DFT results

Task: estimate the OFR2 result for C2 Rh1 Y1 [No. 38] (uniaxially strained by -2% along [010]).
Answer: density of states within about 0.2 eV of the Fermi level 0.199 states/eV per atom, energy relative to the unstrained cell 3.645 meV/atom and uniaxial stress, positive in tension -4.298 GPa

Q: What does DFT-PBEsol give for GaAl3P2Bi2 [R3m] (remark: without LO-TO splitting)?
A: The highest zone-center phonon is 413 cm-1.

Q: What does PET-OMAD-S (machine-learned potential) give for Au1 In1 Pd2 [No. 25] (remark: without LO-TO splitting)?
A: The highest zone-center phonon is 184 cm-1.

Q: What does HSE03 give for Ag1 La1 [No. 221] (lattice parameters set to MgLa values)?
A: The density of states within about 0.2 eV of the Fermi level is 0.794 states/eV per atom and the mean Fermi velocity is 5.448 10⁵ m/s.

Q: What does hybrid DFT (HSE06) give for C1 La1 Sn1 Ti2 [No. 123]?
A: The lowest optical phonon at the zone centre (negative if imaginary) is -62.65 cm⁻¹.

Q: What does r2SCAN+D3(BJ) give for RaMgPH [P3m1] (+1% biaxial strain in the (0001) plane)?
A: The lowest optical phonon at the zone centre (negative if imaginary) is 125.5 cm⁻¹, the mean electronic relative permittivity is 6.736, the long-wavelength refractive index (mean over directions) is 2.595 and the birefringence (extraordinary less ordinary index) is -0.082.

Task: estimate the DFT (r2SCAN) result for Ga1 In1 Se4 Zn1 [No. 82].
Answer: density 5.217 g/cm³, mean distance to the nearest neighbour 2.457 Å, lattice constant a 5.643 Å, lattice constant c 11.31 Å, mean distance from In to its 4 nearest neighbours 2.608 Å and mean distance from Ga to its 4 nearest neighbours 2.425 Å

Task: estimate the DFT (r2SCAN) result for Ni8 Re1 [No. 139].
Answer: density of states within about 0.2 eV of the Fermi level 1.197 states/eV per atom

Task: estimate the hybrid DFT (HSE06) result for Cs2Au2Se3S [Amm2].
Answer: calculated band gap 1.82 eV

Q: What does vdW-DF2 give for rhombohedral BaBiO3 [R-3]?
A: The calculated band gap is 0.00 eV.

Q: What does hybrid DFT (HSE06) give for Ba1 Ni1 Zn2 [No. 160]?
A: The calculated band gap is 0.00 eV.

Q: What does rVV10 give for Al3 Ga1 N3 Sb1 [No. 156]?
A: The volume is 15.0 Å³/atom.

Task: estimate the DFT-PBEsol result for Al1 In1 N3 Sc1 [No. 164].
Answer: elastic constant C13 97.56 GPa, elastic constant C33 452.4 GPa, elastic constant C44 127.4 GPa, Poisson's ratio (Hill average) 0.236, longitudinal speed of sound in a polycrystal 8.155 km/s and transverse speed of sound in a polycrystal 4.792 km/s

Task: estimate the DFT (r2SCAN) result for Fr1 Li3 S2 [No. 164] (remark: without LO-TO splitting).
Answer: highest zone-center phonon 666 cm-1

Q: What does DFT-PBEsol give for Cl2 Cu1 K1 [No. 166] ((0001) plane strained biaxially by -1%)?
A: The energy relative to the unstrained cell is 0.353 meV/atom and the mean in-plane stress, positive in tension is -0.100 GPa.

Task: estimate the B1WC result for Ga2 Se2 Te1 [No. 109] ((100) plane strained biaxially by +4.5%).
Answer: calculated band gap 2.12 eV

Task: estimate the DFT-PBEsol result for Sc6As2PSe3 [C2/m] (-1.2% uniaxial strain along [100]).
Answer: lowest optical phonon at the zone centre (negative if imaginary) 90.09 cm⁻¹

Q: What does PBEsol+D3(BJ) give for Br2 O1 S1 [No. 11]?
A: The formation energy is -0.70 eV/atom.

Task: estimate the rev-vdW-DF2 result for Nb8AsP7 [Cmm2] (at 6 GPa).
Answer: density of states within about 0.4 eV of the Fermi level 0.256 states/eV per atom

Measurements on Ca1 O3 Ti1 (Pnma) find a static permittivity of 170.
Q: What does DFT (r2SCAN) give for Ca1 O3 Ti1 [No. 148]?
A: The static dielectric constant is 18.1.

Task: estimate the hybrid DFT (HSE06) result for In2 N4 Zn1 Zr1 [No. 6].
Answer: calculated band gap 1.71 eV

Task: estimate the vdW-DF-C09 result for Au1 F6 Na1 [No. 148].
Answer: volume 12.6 Å³/atom

Task: estimate the hybrid DFT (HSE06) result for KBrCl2 [R-3m].
Answer: calculated band gap 3.78 eV

Task: estimate the DFT-PBEsol result for Al2 As1 Ba2 P3 Sr1 [No. 8].
Answer: formation energy -0.98 eV/atom